Computed values

Calculations on the reaction Al(C2H5)* + F* + Zn(C2H5)2(g) → Al(C2H5)2* + ZnF(C2H5)(g) at the added Al atom (originally bonded to 5 F) on α-AlF3(01-12) with one added AlF3 unit (1.92 nm² cell) with r2SCAN+rVV10 (remark: not checked against measurements; a state may be metastable) yield a ΔE_uptake of the ligand of 1.14 eV.

Calculations on nitrogen substituting for oxygen paired with magnesium substituting for silicon (N_O–Mg_Si) in α-quartz SiO2 (P3221, trigonal) (charge +1, C1 symmetry, atom: the defect's N, with 1 O and 1 Si as neighbours) with r2SCAN yield an Einstein frequency along the stiffest axis (all other atoms fixed) of 1108 cm^-1, a middle principal Einstein frequency of the atom with the rest of the lattice held fixed of 367 cm^-1 and an Einstein wavenumber along the softest principal axis (all other atoms fixed) of 197 cm^-1.

With HSE06, we obtain for interstitial F in an Mo(110)-electroded amorphous SiO2 stack with an areal O excess of 1.8 nm⁻² (5.7 Å from the electrode surface plane at interface 1, inside amorphous SiO2, 8.9×10¹³ cm⁻²) (remark: one site in one model) an electrons donated by the defect to the electrode (Bader) of -0.51, a nearest-neighbor distance of the F atom, to Si of 1.58 Å and a Q_Bader(F) of -0.87 e.

Calculations on fluorine in an interstitial position paired with tungsten substituting for indium (F_i–W_In) in InGaZnO4 (P2/m, monoclinic) (ordered cations, ground-state configuration in each charge state) with DD-r2SCAN (remark: the supercell may bias an open shell's anisotropy; not checked against measurements) yield a formation energy shift per percent of tensile biaxial (001) strain, q = +1, at EF = EV of 13 meV/% and a formation energy change per unit tensile strain under [100] uniaxial stress, q = +1, EF at the valence band maximum of -12 meV/%.

Calculations on the phosphorus vacancy (V_P) in ZB InP (net magnetization 0 μB (q = +3), 1 μB (q = +2)) with HISS + one-dimensional multiphonon theory with HSE06 coupling (remark: one charge is never the lowest (negative U); other routes probably dominate; such values missed their lab check badly, and real capture can be far faster) yield a direct MPE hole capture cross section at 300 K (initial charge +2) of 3.5e-19 cm².

With r2SCAN, we obtain for an O atom (bonded to 1 Ga and 2 Zn; 3.32 Å from the defect) at an O vacancy (charge +2; the missing O was bonded to 4 Zn; nearest metals Zn at 2.2 Å, Zn at 2.6 Å, Zn at 3.0 Å, Ga at 3.1 Å and Zn at 3.2 Å) in gallium zinc oxide (amorphous, 1 Ga per 2 Zn) (remark: not checked against measurements; a learned potential made the glass; without the cell's charged background, about 0.2 eV higher per unit of positive charge; with the core hole its sign may differ) an initial-state chemical shift of the O 1s binding energy from its mean in the defect-free film of 0.16 eV and an O 1s binding energy shift in the initial-state approximation, relative to the same atom without the defect of 0.16 eV.

With r2SCAN+rVV10, we obtain for BCl3 adsorbed on bare Ti(0001) (coverage 0.84 per nm², intact) (remark: this method missed its lab check; the slab's magnetism is unchecked; the slab's magnetism is probably much exaggerated; at best metastable, as a reacted form is lower in r2SCAN+rVV10) an adsorption energy, negative when adsorption is favourable of -2.78 eV.

With transition-state theory on optB88-vdW//r2SCAN+rVV10, we obtain for the reaction Ru(tmm)(CO)3 → C7H5O3Ru* + H* (by C-H scission; Ru(tmm)(CO)3 = tricarbonyl(trimethylenemethane)ruthenium) at a full inhibitor layer of C6H6 (bound by C6H6 → C6H6*; 2.5 per nm²) on clean Ru(0001) surface (1.57 nm² supercell, gas pressure 10 Pa) (remark: not checked against measurements; an inhibitor lifts off the surface, over an unknown barrier; from a constrained structure, not a true saddle; includes a rearrangement of the surface; the inhibitors move aside, over an unknown barrier; the top may be a constrained point on the way into the layer; with estimated vibrations) a log10 of the net turnover frequency in s⁻¹ at 150 °C, neglecting competing reactions of -6.1, a log10 of the net turnover frequency in s⁻¹ at 250 °C, neglecting competing reactions of -5.2 and a log10 of the net turnover frequency in s⁻¹ at 350 °C, neglecting competing reactions of -4.6.